Crystal  Space group  Case  Method  Remark  Result
Nb₃Tc(111) surface  Fm3̄m  -  r2SCAN  -  specific surface energy 2.9 J/m²
MgZnSi₂As₄  I4̄  sodium incorporated on the zinc sublattice  r2SCAN, against HSE06's band edges  -  acceptor level above the VBM 0.21 eV; ionization energy of the deepest defect level, measured from the nearer band edge 0.21 eV
Ag₂InGaO₄  P2/m  -  HSE06  -  magnetic moment per atom 0.0 μ_B/atom
Sr₂FeUO₆  P2₁/c  -  r2SCAN+U  -  formation energy from the elements -3.0 eV atom⁻¹
Cu₉Co₃B₈O₂₄  P1  -  r2SCAN+U  -  shear elastic modulus 44 GPa; modulus of elasticity in tension 115 GPa
VAl₁₀  Fd3̄m  -  r2SCAN  -  mean atomic volume 17 Å^3/atom
LaVN₃  P1  -  r2SCAN  -  magnetic moment per atom 0.0 μ_B/atom
Ba₂Zn₃Si  Fmmm  -  r2SCAN  -  mean atomic volume 28 Å^3/atom
NbPd2  Immm  (001) surface  the study of adsorption in BEEF-vdW (on RPBE's structures)  -  σ(E_ads) of CO from the BEEF-vdW ensemble 0.15 eV
ErAlF₆(100) surface  Fm3̄m  -  r2SCAN+rVV10  about 0.9 eV less on a face of like energy; 4f levels left out  semi-local DFT electron affinity (EA) 3.69 eV; semi-local DFT ionization potential (IP) 11.70 eV
AlSe  R3m  -  r2SCAN+rVV10  -  formation energy from the elements -0.8 eV atom⁻¹
Tm₃Ir₂Cd  P4/mmm  -  r2SCAN  4f moments left out  magnetic moment per atom 0.0 μ_B/atom
FeAl₁₅Sb₁₂As₄  R3m  -  r2SCAN+rVV10  -  mass density 4.22 g cm⁻³; cohesive energy Ec 3.57 eV atom⁻¹
BaPr₂NiO₅  Immm  -  r2SCAN  -  mass density 6.82 g cm⁻³; E_hull (compound itself excluded from the hull) 5 meV/atom
Ag₁₆Cd₇VSi₈O₃₂  P1  -  r2SCAN  -  mass density 6.33 g cm⁻³; E_hull (compound itself excluded from the hull) 120 meV/atom; cohesive energy Ec 4.42 eV atom⁻¹; total density of states (TDOS) at EF 0.04 per eV per atom
orthorhombic dichromium boride(113) surface  -  -  r2SCAN  -  specific surface energy 3.3 J/m²
Cu8Ge3  C2/m  -  r2SCAN+rVV10  -  shear elastic modulus 45 GPa; modulus of elasticity in tension 121 GPa
NiVTe₂  P3̄m1  -  r2SCAN+rVV10  -  mass density 7.24 g cm⁻³; E_hull (compound itself excluded from the hull) 106 meV/atom; cohesive energy Ec 4.00 eV atom⁻¹; total density of states (TDOS) at EF 0.29 per eV per atom
AgAlTeS  Cc  -  r2SCAN+rVV10  -  mean atomic volume 25 Å^3/atom
NbV3O8  P2/m  -  r2SCAN+U  -  mass density 4.92 g cm⁻³; E_hull (compound itself excluded from the hull) 7 meV/atom
YIr₂In₇  I4/mmm  -  r2SCAN+rVV10  -  magnetic moment per atom 0.0 μ_B/atom
spinel MgSc2Se4  Fd-3m  -  r2SCAN  -  B0 63 GPa
η-carbide-type Ti₄Cu₂O  -  -  r2SCAN  -  mass density 6.02 g cm⁻³; E_hull (compound itself excluded from the hull) -37 meV/atom; cohesive energy Ec 5.17 eV atom⁻¹; total density of states (TDOS) at EF 0.57 per eV per atom
Hf₂FeGe₂  C2/m  -  r2SCAN  -  formation energy from the elements -0.6 eV atom⁻¹
CuC₃H₂O₄·H₂O  Pmn2₁  -  r2SCAN+U+rVV10  -  formation energy from the elements -0.9 eV atom⁻¹
PuNbO₄  C2/c  -  r2SCAN  -  shear elastic modulus 57 GPa; modulus of elasticity in tension 149 GPa
Cd₂OTe  I4̄2d  molybdenum incorporated on the cadmium sublattice  a hydrogen-like model (on r2SCAN's band mass)  a hydrogen-like estimate  depth of the defect donor level from the conduction band edge (HSE06 hybrid functional) 0.00 eV
CsCuS₄  P2₁2₁2₁  -  r2SCAN  -  static dielectric constant for point-charge screening 6.9
Zn₃TeSe₂  Imm2  elements: metals  r2SCAN+rVV10  -  formation energy of the most stable exchange antisite pair 5.28 eV
Li₁₅Pb₄(110) surface  I4̄3d  -  r2SCAN  on the second side of (110), N next to Li, H to Li and Pb  r2SCAN NH₃* dissociation barrier 0.91 eV; r²SCAN barrier height Eb for dissociative chemisorption of gaseous NH₃ 0.11 eV; r2SCAN final-state (FS) energy of NH₃ split into neighbouring adsorbates -0.90 eV; ETS for NH₃ dissociation in r2SCAN 0.109 eV
ZnMn₁₅O₄F₂₄  Cm  -  r2SCAN+U  -  shear elastic modulus 39 GPa; modulus of elasticity in tension 105 GPa
spinel Lu₂MgSe₄  -  -  the study of doping limits (r2SCAN, against HSE06's band edges)  -  n-type doping limit below the conduction band minimum -0.73 eV; p-type doping limit above the VBM 0.02 eV